Calculated properties

## löllingite (iron diarsenide), +3% uniaxial strain parallel to [100]
r²SCAN results
CBM effective mass: 1.17 m_e

## zinc-blende gallium(III) arsenide, -1.5% uniaxial strain parallel to [001]
GLLB-SC results
CBM effective mass: 0.04 m_e
measured: unstrained GaAs (F-43m): electron mass = 0.068 m_e (Γ valley)

## InAl2PAs2 in I-4m2, under biaxial strain of +0.75% in the (001) plane
DFT-LDA results
CBM effective mass: 0.11 m_e

## antifluorite sodium selenide, at 2 gigapascals
mBJ results
CBM effective mass: 0.37 m_e

## GaAlP2 (gallium aluminum phosphide) in P-4m2
DFT-LDA results
remark: doubtful
CBM effective mass: 0.33 m_e

## YGaN2 (yttrium gallium nitride) in P-4m2, (001) biaxial strain, ε_∥ = -3%, ε_⊥ = 0
r²SCAN results
CBM effective mass: 0.25 m_e

## Ca2AsI in R-3m
GGA-PBEsol results
remark: doubtful
CBM effective mass: 0.41 m_e

## ScAlN2 in P3m1
GGA-PBEsol results
remark: doubtful
CBM effective mass: 0.81 m_e

## CdPb3F8 in Pm-3m
GGA-PBEsol results
CBM effective mass: 1.54 m_e

## cristobalite-like germanium diselenide in I-42d
PBEsol+SOC results
CBM effective mass: 0.55 m_e

## zinc-blende silicon carbide, under biaxial strain of +1.5% in the (110) plane
DFT-LDA results
CBM effective mass: 0.28 m_e
measured: unstrained SiC (cubic, F-43m): electron mass = 0.345 m_e (average mass at X valley)

## B1 barium selenide, at 6 gigapascals
DFT-LDA results
CBM effective mass: 0.34 m_e

## HInO2 in Pmn21
GGA-PBEsol results
CBM effective mass: 0.24 m_e

## Rb3TaO8 (rubidium tantalum oxide) in I-42m
r²SCAN results
CBM effective mass: 1.35 m_e

## BaMg2Sb2 (barium magnesium antimonide) in P-3m1
r²SCAN results
CBM effective mass: 0.34 m_e

## zinc-blende ZnSe, under biaxial strain of -0.75% in the (001) plane
r2SCAN+D3(BJ) results
CBM effective mass: 0.13 m_e
measured: unstrained ZnSe (cubic, F-43m): electron mass = 0.17 m_e